Calculated properties

When the 12 non-hydroxyl O atoms (those within 4 Å of the defect) at interstitial H (charge -1; as a hydroxyl; nearest metals Zn at 2.3 Å, Ga at 2.3 Å, In at 2.5 Å, Ga at 2.8 Å and Ga at 3.0 Å) in amorphous In-Ga-Zn-O (In:Ga:Zn = 1:4:1) is calculated with r²SCAN (remark: not checked against measurements; a learned potential made the glass; metals trap two of the electrons, and in HSE06 such forms are almost never as stable as charge +1; without the cell's charged background, about 0.2 eV higher per unit of positive charge), the average initial-state O 1s core-level binding energy shift relative to the same atoms in the defect-free structure is -0.11 eV.